DFT results

* amorphous oxide with a metal composition of In:Ga:Zn = 3:2:1, O atom (neighbours In at 2.07 Å (which has 6 O), In at 2.16 Å (6 O), In at 2.18 Å (6 O); 2.43 Å from the defect) at an O vacancy holding one H (charge -1; as H on metal; the missing O was bonded to 2 In and 1 Ga; nearest metals Ga at 1.7 Å, In at 1.8 Å, In at 2.2 Å, Ga at 3.1 Å and Ga at 3.4 Å): r2SCAN meta-GGA (remark: such values missed their lab check; a learned potential made the glass; it may ionize in a larger cell; metals trap two of the electrons, and in HSE06 such forms are almost never as stable as charge +1) ¹⁷O QCC (C_Q) 4.84 MHz, asymmetry parameter η of the electric field gradient tensor 0.11
* low-density amorphous structure of InGaZnO4 at 5.53 grams per cubic centimetre, O atom (bonded to 1 In, 1 Ga and 1 Zn; 3.03 Å from the defect) at two interstitial H from a split H2 (charge 0; as one H on metal and a hydroxyl; the metals nearest to either H are Zn at 1.7 Å, Zn at 1.7 Å, Zn at 2.3 Å, Ga at 2.4 Å and Ga at 2.6 Å): HSE06 on r²SCAN geometries (remark: such values missed their lab check; a learned potential made the glass) ¹⁷O QCC (C_Q) 3.99 MHz
* amorphous oxide with a metal composition of In:Ga:Zn = 1:4:1, O atom (bonded to 2 In and 1 Ga at 1.94 to 2.12 Å), quenched sample no. 5, free of defects: r2SCAN meta-GGA (remark: such values missed their lab check; a learned potential made the glass) ¹⁷O QCC (C_Q) 3.72 MHz, asymmetry parameter η of the electric field gradient tensor 0.76
* amorphous In-Zn oxide (In:Zn = 1:2), O atom (bonded to 4 Zn; to 5 Zn without the defect; 3.21 Å from the defect) at interstitial H (charge -1; as a hydroxyl; nearest metals Zn at 2.2 Å, Zn at 2.2 Å, Zn at 2.6 Å, In at 2.7 Å and In at 2.9 Å): LAK on r²SCAN geometries (remark: such values missed their lab check; a learned potential made the glass; it may ionize in a larger cell; metals trap two of the electrons, and in HSE06 such forms are almost never as stable as charge +1) ¹⁷O QCC (C_Q) 2.33 MHz
* amorphous In-Zn oxide (In:Zn = 1:1), O atom (bonded to 1 In and 2 Zn at 1.97 to 2.11 Å), defect-free, quenched sample 7: r2SCAN meta-GGA (remark: such values missed their lab check; a learned potential made the glass; the sign means little, as η is near 1) ¹⁷O QCC (C_Q) -3.54 MHz, asymmetry parameter η of the electric field gradient tensor 0.98
* amorphous ternary oxide containing indium and zinc in a mole ratio of 5 to 1, O atom (neighbours In at 2.13 Å (which has 5 O), In at 2.16 Å (5 O), In at 2.28 Å (6 O), In at 2.38 Å (5 O); 2.61 Å from the defect) at interstitial H (charge -1; as H on metal; nearest metals In at 1.9 Å, In at 1.9 Å, In at 2.3 Å, In at 3.0 Å and Zn at 3.6 Å): r2SCAN meta-GGA (remark: such values missed their lab check; a learned potential made the glass; usually not the lowest form at this charge) ¹⁷O QCC (C_Q) 3.11 MHz, asymmetry parameter η of the electric field gradient tensor 0.10
* amorphous ternary oxide containing gallium and zinc in a mole ratio of 1 to 5, O atom (bonded to 4 Zn at 1.94 to 2.12 Å), quenched sample no. 7, free of defects: HSE06 on r²SCAN geometries (remark: such values missed their lab check; a learned potential made the glass) ¹⁷O QCC (C_Q) -2.46 MHz
* amorphous oxide with a metal composition of In:Ga:Zn = 1:1:4, O atom (bonded to 2 In and 2 Zn; 2.77 Å from the defect) at an O vacancy holding two H (charge 0; as two H on metals; the missing O was bonded to 2 In and 2 Zn; nearest metals In at 2.0 Å, Zn at 2.1 Å, Zn at 2.2 Å, In at 2.9 Å and Ga at 3.1 Å): LAK on r²SCAN geometries (remark: such values missed their lab check; a learned potential made the glass) ¹⁷O QCC (C_Q) 2.63 MHz
* amorphous ternary oxide containing indium and gallium in a mole ratio of 2 to 1, O atom (bonded to 2 In and 1 Ga; 2.79 Å from the defect) at an O vacancy (charge 0; the missing O was bonded to 4 In; nearest metals In at 1.7 Å, In at 1.9 Å, In at 2.3 Å, In at 2.4 Å and Ga at 3.5 Å): r2SCAN meta-GGA (remark: such values missed their lab check; a learned potential made the glass; it may ionize in a larger cell) ¹⁷O QCC (C_Q) 3.41 MHz, asymmetry parameter η of the electric field gradient tensor 0.34
* amorphous ternary oxide containing indium and zinc in a mole ratio of 2 to 1, O atom (bonded to 4 In; 3.60 Å from the defect) at an O vacancy holding one H (charge +1; as H on metal; the missing O was bonded to 4 In; nearest metals In at 1.9 Å, In at 2.4 Å, In at 2.4 Å, In at 2.8 Å and Zn at 3.5 Å): LAK on r²SCAN geometries (remark: such values missed their lab check; a learned potential made the glass) ¹⁷O QCC (C_Q) -2.67 MHz
* amorphous Ga2O3, O atom (bonded to 3 Ga; 2.29 Å from the defect) at an O vacancy holding one H (charge +1; as H on metal; the missing O was bonded to 3 Ga; nearest metals Ga at 1.6 Å, Ga at 2.8 Å, Ga at 3.0 Å, Ga at 3.1 Å and Ga at 3.3 Å): HSE06 on r²SCAN geometries (remark: such values missed their lab check; a learned potential made the glass) ¹⁷O QCC (C_Q) 6.40 MHz
* amorphous oxide with a metal composition of In:Ga:Zn = 10:1:1, O atom (bonded to 3 In and 1 Zn; 2.57 Å from the defect) at interstitial H (charge -1; as H on metal; nearest metals In at 1.9 Å, In at 2.0 Å, Zn at 2.5 Å, In at 3.0 Å and In at 3.6 Å): r2SCAN meta-GGA (remark: such values missed their lab check; a learned potential made the glass; usually not the lowest form at this charge) ¹⁷O QCC (C_Q) -3.45 MHz, asymmetry parameter η of the electric field gradient tensor 0.89
* amorphous ternary oxide containing gallium and zinc in a mole ratio of 2 to 1, O atom (bonded to 1 Ga and 2 Zn at 1.87 to 1.96 Å), quenched sample no. 8, free of defects: HSE06 on r²SCAN geometries (remark: such values missed their lab check; a learned potential made the glass; the sign means little, as η is near 1) ¹⁷O QCC (C_Q) -3.95 MHz
* amorphous In-Zn oxide (In:Zn = 1:3), O atom (bonded to 1 In and 3 Zn at 1.95 to 2.14 Å), defect-free, quenched sample 6: HSE06 on r²SCAN geometries (remark: such values missed their lab check; a learned potential made the glass) ¹⁷O QCC (C_Q) -2.61 MHz
* amorphous ternary oxide containing gallium and zinc in a mole ratio of 1 to 2, O atom (bonded to 1 Ga and 3 Zn; 3.78 Å from the defect) at an O vacancy holding two H (charge +2; as one H on metal and a hydroxyl; the missing O was bonded to 1 Ga and 3 Zn; nearest metals Ga at 1.7 Å, Zn at 2.1 Å, Zn at 2.3 Å, Zn at 2.9 Å and Ga at 3.4 Å): LAK on r²SCAN geometries (remark: such values missed their lab check; a learned potential made the glass) ¹⁷O QCC (C_Q) 2.57 MHz
* amorphous Ga-Zn oxide (Ga:Zn = 5:1), O atom (bonded to 3 Ga at 1.88 to 1.96 Å), defect-free, quenched sample 5: r2SCAN meta-GGA (remark: such values missed their lab check; a learned potential made the glass) ¹⁷O QCC (C_Q) 5.84 MHz, asymmetry parameter η of the electric field gradient tensor 0.25
* amorphous oxide with a metal composition of In:Ga:Zn = 3:1:1, O atom (bonded to 2 In and 1 Ga at 1.83 to 2.25 Å), quenched sample no. 5, free of defects: HSE06 on r²SCAN geometries (remark: such values missed their lab check; a learned potential made the glass) ¹⁷O QCC (C_Q) -5.62 MHz
* amorphous ternary oxide containing indium and gallium in a mole ratio of 1 to 2, O atom (bonded to 3 Ga; 2.98 Å from the defect) at interstitial H (charge +1; as a hydroxyl; nearest metals Ga at 2.5 Å, Ga at 2.6 Å, Ga at 2.8 Å, Ga at 2.9 Å and In at 3.1 Å): LAK on r²SCAN geometries (remark: such values missed their lab check; a learned potential made the glass; includes a lasting rearrangement of the glass) ¹⁷O QCC (C_Q) 4.74 MHz
* amorphous oxide with a metal composition of In:Ga:Zn = 5:1:6, O atom (bonded to 4 Zn; 2.86 Å from the defect) at interstitial H (charge -1; as H on metal; nearest metals Zn at 1.6 Å, In at 2.6 Å, Zn at 2.7 Å, Ga at 3.1 Å and Zn at 3.1 Å): LAK on r²SCAN geometries (remark: such values missed their lab check; a learned potential made the glass; usually not the lowest form at this charge; includes a lasting rearrangement of the glass) ¹⁷O QCC (C_Q) 2.87 MHz
* amorphous oxide with a metal composition of In:Ga:Zn = 2:1:3, O atom (bonded to 2 In and 2 Zn; 3.80 Å from the defect) at interstitial H (charge +1; as a hydroxyl; nearest metals Zn at 2.4 Å, Zn at 2.4 Å, In at 2.5 Å, In at 2.6 Å and In at 2.7 Å): r2SCAN meta-GGA (remark: such values missed their lab check; a learned potential made the glass) ¹⁷O QCC (C_Q) 2.10 MHz, asymmetry parameter η of the electric field gradient tensor 0.39
* amorphous oxide with a metal composition of In:Ga:Zn = 1:3:6, O atom (bonded to 2 Ga and 1 Zn; 3.16 Å from the defect) at an O vacancy (charge 0; the missing O was bonded to 2 Ga and 1 Zn; nearest metals Ga at 1.0 Å, Ga at 2.0 Å, Zn at 2.4 Å, Zn at 3.1 Å and Zn at 3.6 Å): r2SCAN meta-GGA (remark: such values missed their lab check; a learned potential made the glass) ¹⁷O QCC (C_Q) 5.16 MHz, asymmetry parameter η of the electric field gradient tensor 0.82
* amorphous In-Ga-Zn oxide (In:Ga:Zn = 2:3:1), O atom (bonded to 3 In and 1 Zn; 2.60 Å from the defect) at an O vacancy (charge +2; the missing O was bonded to 1 In, 2 Ga and 1 Zn; nearest metals In at 2.0 Å, Ga at 2.0 Å, Zn at 2.2 Å, Ga at 2.4 Å and Ga at 3.4 Å): HSE06 on r²SCAN geometries (remark: such values missed their lab check; a learned potential made the glass; includes a lasting rearrangement of the glass) ¹⁷O QCC (C_Q) 3.70 MHz
* amorphous ternary oxide containing indium and gallium in a mole ratio of 1 to 5, O atom (bonded to 1 In and 2 Ga; 3.82 Å from the defect) at an O vacancy holding one H (charge +1; as H on metal; the missing O was bonded to 1 In and 2 Ga; nearest metals Ga at 1.6 Å, Ga at 2.0 Å, In at 2.5 Å, Ga at 3.3 Å and Ga at 3.6 Å): HSE06 on r²SCAN geometries (remark: such values missed their lab check; a learned potential made the glass) ¹⁷O QCC (C_Q) 5.07 MHz
* amorphous ternary oxide containing indium and zinc in a mole ratio of 1 to 5, O atom (bonded to 4 Zn at 1.94 to 2.14 Å), quenched sample no. 4, free of defects: r2SCAN meta-GGA (remark: such values missed their lab check; a learned potential made the glass) ¹⁷O QCC (C_Q) 1.30 MHz, asymmetry parameter η of the electric field gradient tensor 0.45
* amorphous Ga-Zn oxide (Ga:Zn = 1:1), O atom (bonded to 1 Ga and 2 Zn; 3.93 Å from the defect) at an O vacancy (charge +2; the missing O was bonded to 4 Zn; nearest metals Zn at 2.3 Å, Zn at 2.5 Å, Zn at 2.7 Å, Zn at 2.7 Å and Ga at 3.3 Å): r2SCAN meta-GGA (remark: such values missed their lab check; a learned potential made the glass) ¹⁷O QCC (C_Q) 5.08 MHz, asymmetry parameter η of the electric field gradient tensor 0.43
* amorphous oxide with a metal composition of In:Ga:Zn = 5:1:3, O atom (bonded to 2 In and 2 Zn; 3.27 Å from the defect) at an O vacancy (charge +2; the missing O was bonded to 1 In and 3 Zn; nearest metals Zn at 2.2 Å, In at 2.2 Å, Zn at 2.3 Å, Zn at 2.3 Å and In at 2.8 Å): LAK on r²SCAN geometries (remark: such values missed their lab check; a learned potential made the glass) ¹⁷O QCC (C_Q) -2.30 MHz
* amorphous In-Ga-Zn oxide (In:Ga:Zn = 1:2:1), O atom (bonded to 3 Ga; 3.82 Å from the defect) at interstitial H (charge +1; as a hydroxyl; nearest metals Ga at 2.5 Å, Ga at 2.5 Å, Zn at 2.9 Å, In at 3.0 Å and In at 4.0 Å): LAK on r²SCAN geometries (remark: such values missed their lab check; a learned potential made the glass; includes a lasting rearrangement of the glass) ¹⁷O QCC (C_Q) 5.23 MHz
* amorphous In-Ga oxide (In:Ga = 1:1), O atom (bonded to 2 In and 2 Ga; 2.89 Å from the defect) at an O vacancy (charge 0; the missing O was bonded to 3 Ga; nearest metals Ga at 1.4 Å, Ga at 1.9 Å, Ga at 2.3 Å, In at 3.4 Å and Ga at 3.7 Å): r2SCAN meta-GGA (remark: such values missed their lab check; a learned potential made the glass) ¹⁷O QCC (C_Q) 3.68 MHz, asymmetry parameter η of the electric field gradient tensor 0.30
* amorphous In-Ga-Zn oxide (In:Ga:Zn = 1:3:2), O atom (bonded to 2 Ga and 1 Zn; 2.91 Å from the defect) at an O vacancy holding two H (charge 0; as two H on metals; the missing O was bonded to 1 Ga and 3 Zn; nearest metals Zn at 1.7 Å, Zn at 2.0 Å, Ga at 2.3 Å, Zn at 2.9 Å and Ga at 3.2 Å): r2SCAN meta-GGA (remark: such values missed their lab check; a learned potential made the glass; the sign means little, as η is near 1) ¹⁷O QCC (C_Q) -4.28 MHz, asymmetry parameter η of the electric field gradient tensor 0.96